Calculated properties

When amorphous B0.8Al0.2O1.5 on Si is calculated with r2SCAN with hybrid band edges (remark: a learned potential made the glass; this method failed its lab check), the conduction-edge offset (B0.8Al0.2O1.5 relative to Si) is 2.571 eV and the valence-edge offset (hole barrier) is 5.628 eV.